First-principles data

Compound	Case	Functional	Remark	E_t − E_v (+2/0), 4H-SiC [eV]
N on C's site with added H near the interface of nitrided SiO2 on the polar faces of 4H-SiC	3.8 Å into the 4H-SiC from interface 1, the Si face, (0001), of 4H-SiC against nitrided SiO2	r2SCAN meta-GGA	one site in one model; its depth differs with its charge; the same calculation in HSE06 missed its lab check	0.82